- MoOs3Si4 (R3), spin-orbit: if heavy: the bands' velocities (r2SCAN, with PBEsol's spin-orbit correction) Drude plasma frequency from r2SCAN, SOC-corrected where applicable 2.56 eV
- TaTc (Pm-3m), spin-orbit: if heavy: the bands' velocities (r2SCAN, with PBEsol's spin-orbit correction) Drude plasma frequency from r2SCAN, SOC-corrected where applicable 5.24 eV
- Hf3VB8 (P6/mmm), spin-orbit: if heavy: the bands' velocities (r2SCAN, with PBEsol's spin-orbit correction) Drude plasma frequency from r2SCAN, SOC-corrected where applicable 4.62 eV
- In₃As₂Te (P-3m1), spin-orbit: if heavy: the bands' velocities (r2SCAN, with PBEsol's spin-orbit correction) Drude plasma frequency from r2SCAN, SOC-corrected where applicable 5.11 eV
- TaMo₃ (Imma), spin-orbit: if heavy: the bands' velocities (r2SCAN, with PBEsol's spin-orbit correction) Drude plasma frequency from r2SCAN, SOC-corrected where applicable 6.27 eV
- MgHfH4 (P63mc): the bands' velocities (r2SCAN, with PBEsol's spin-orbit correction) Drude plasma frequency from r2SCAN, SOC-corrected where applicable 4.44 eV
- ScHfN₂ (I4₁/amd), spin-orbit: if heavy: the bands' velocities (r2SCAN, with PBEsol's spin-orbit correction) Drude plasma frequency from r2SCAN, SOC-corrected where applicable 6.75 eV
- TiNbSi₂Te₂ (P4mm), spin-orbit: if heavy: the bands' velocities (r2SCAN, with PBEsol's spin-orbit correction) Drude plasma frequency from r2SCAN, SOC-corrected where applicable 3.02 eV
- Ta₂CSe₂ (P-3m1), spin-orbit: if heavy: the bands' velocities (r2SCAN, with PBEsol's spin-orbit correction) Drude plasma frequency from r2SCAN, SOC-corrected where applicable 3.08 eV
- InTe (Fm-3m), spin-orbit: if heavy: the bands' velocities (r2SCAN, with PBEsol's spin-orbit correction) Drude plasma frequency from r2SCAN, SOC-corrected where applicable 6.57 eV
- SrAuAl₃ (I4mm), spin-orbit: if heavy: the bands' velocities (r2SCAN, with PBEsol's spin-orbit correction) Drude plasma frequency from r2SCAN, SOC-corrected where applicable 5.30 eV
- Hf₂Nb₂C₃ (C2/m): the bands' velocities (r2SCAN, with PBEsol's spin-orbit correction) Drude plasma frequency from r2SCAN, SOC-corrected where applicable 3.71 eV